First-principles data

## Ca$_3$GaO (calcium gallium oxide) [Pm$\bar{3}$m], (001) plane strained biaxially by -1.6%
MACE-MPA-0 (machine-learned potential) results
lowest zone-center optical phonon frequency (negative if imaginary): 93.43 1/cm